Computed values

| formula | case | functional | remark | energy change on moving the solute from an interstitial site in bulk Mo to the segregation site [eV] |
|---|---|---|---|---|
| oxygen solute at the Σ3[1-10](111) symmetrical tilt grain boundary in body-centered cubic molybdenum | solute on the Mo site 1.3 Å away from the interface plane, boundary area of 0.69 nm² per solute atom | r2SCAN | this method missed its lab check | -1.77 |